First-principles data

Compound & Symmetry & Method & Result \\
\hline
CaCu2Ga3 & P6/mmm & DFT-r2SCAN & hyperbolic bandwidth 0.00 eV; metric chroma (C*) 10; CIELAB L* 81.1; redness (a*) 9; yellowness (b*) 4; smallest principal value of ħω_p 6.10 eV \\
Li2SrZn2Si2 & R-3m & DFT-r2SCAN & hyperbolic bandwidth 0.00 eV; metric chroma (C*) 4; CIELAB L* 76; redness (a*) -2; yellowness (b*) -3; smallest principal value of ħω_p 2.03 eV \\
Cu3Cr4Se8 & Imm2 & DFT-r2SCAN & hyperbolic bandwidth 0.00 eV; metric chroma (C*) 4; CIELAB L* 68; redness (a*) -3; yellowness (b*) 2; smallest principal value of ħω_p 1.71 eV \\
trigonal Hf$_{6}$CN$_{2}$ & P$\bar{3}$1m & DFT-r2SCAN & hyperbolic bandwidth 0.00 eV; metric chroma (C*) 7; CIELAB L* 71; redness (a*) -3; yellowness (b*) 6; smallest principal value of ħω_p 3.33 eV \\
ScNiSi & Pnma & DFT-r2SCAN & hyperbolic bandwidth 0.00 eV; metric chroma (C*) 5; CIELAB L* 74; redness (a*) 3; yellowness (b*) 4; smallest principal value of ħω_p 2.43 eV \\
Ni3Cu13 & Amm2 & DFT-r2SCAN & hyperbolic bandwidth 0.00 eV; metric chroma (C*) 5; CIELAB L* 85; redness (a*) 0.00; yellowness (b*) 5; smallest principal value of ħω_p 5.73 eV \\
PbTe2 & I4/mcm & r2SCAN+rVV10 & hyperbolic bandwidth 0.00 eV; metric chroma (C*) 7; CIELAB L* 77; redness (a*) 1; yellowness (b*) -7; solar-weighted absorptance of a planar surface 52 % \\
MgZn2-type ScRe$_{2}$ & - & DFT-r2SCAN & hyperbolic bandwidth 0.00 eV; CIELAB L* 83.2; smallest principal value of ħω_p 4.00 eV; intermediate principal plasma energy normalized to the largest 0.84; T$_{vis}$ (daylight, 200 nm thick film) 0.00 %; localised surface plasmon Q factor (−ε$_{1}$/ε$_{2}$) for 555 nm light 0.25 \\
tetragonal Mg$_{4}$Zr$_{3}$ & I4/mmm & DFT-r2SCAN & hyperbolic bandwidth 0.00 eV; metric chroma (C*) 3; CIELAB L* 81; redness (a*) 2; yellowness (b*) 2; smallest principal value of ħω_p 2.00 eV \\
tetragonal Ti$_{3}$Mn$_{2}$Rh & P4/mmm & DFT-r2SCAN & hyperbolic bandwidth 0.00 eV; metric chroma (C*) 2; CIELAB L* 78.2; redness (a*) 2; yellowness (b*) 1; smallest principal value of ħω_p 3.27 eV \\
cubic Ca$_{3}$Cu$_{6}$Zn$_{2}$ & Im$\bar{3}$m & DFT-r2SCAN & hyperbolic bandwidth 0.00 eV; metric chroma (C*) 11; CIELAB L* 83; redness (a*) 3; yellowness (b*) 10; smallest principal value of ħω_p 4.34 eV \\
orthorhombic MnFe$_{2}$Ge$_{3}$ & Cmmm & DFT-r2SCAN & hyperbolic bandwidth 0.00 eV; metric chroma (C*) 4; CIELAB L* 77.2; redness (a*) -1; yellowness (b*) 3; smallest principal value of ħω_p 2.65 eV \\